CaPtAl in P4/nmm, No. 129, Hf dopant on a Ca site, sublattice concentration 1/8 / DFT-PBEsol / substitutional energy: 0.69 eV
Ag₂CuSnTe₄ (100) in I4̄2m, No. 121, 15.3 Å thick layer / HISS / calculated band gap: 0.00 eV
hexagonal TiB₂, P dopant on a B site, sublattice concentration 1/16 / DFT (r2SCAN) / substitutional energy: 2.68 eV
HfS2 in R-3m, sheet, 3 layers / HSE06+D3 / energy of cleavage: 0.25 J m⁻²
ScAlNb₂O₈ in Cm, No. 8, neutral Nb vacancy (5-fold site), periodic cell with 36 atoms / hybrid DFT (HSE06) / calculated HOMO-LUMO energy gap ΔEHL: 2.205 eV / total magnetic moment per cell: 5 Bohr magnetons / max. atomic spin moment ms: 1.451 Bohr magnetons
Sc₄C₂SSe (112̄0) in P6̄m2, No. 187, 8.6 Å thick layer / HISS+SOC / calculated band gap: 1.23 eV
AgGe₂As₃ in Cc, No. 9 / DFT (r2SCAN) / closest atom–atom distance: 2.395 Å
MgPd₄Zn₃ in P4/mmm, No. 123, neutral Mg vacancy, 32-atom cell, chemical potentials of the pure elements / vdW-DF2 (remark: doubtful: it includes the strain energy of another functional's geometry) / formation energy E_f: 0.90 eV